Simulation summary

N interstitial at the C core of the vacancy-type Frank partial in SiC (No. 186) (4H polytype, b = 1/4[0001], line direction ⟨11-20⟩, fault plane (0001), lowest-energy core found, one defect every 12.3 Å along the line) was studied in r2SCAN meta-GGA (remark: not checked against measurements), where its ε(+1/0) − E_VBM,bulk at the core equals 1.42 eV, its ε(+3/+1) − E_VBM in the bulk equals 0.35 eV, its ε(+1/0) − E_VBM in the bulk equals 0.55 eV and its ε(0/-1) − E_VBM in the bulk equals 1.71 eV.